1. HgMg2S2Se (P3m1): MACE-MPA-0 (machine-learned potential) energy of formation -0.96 eV per atom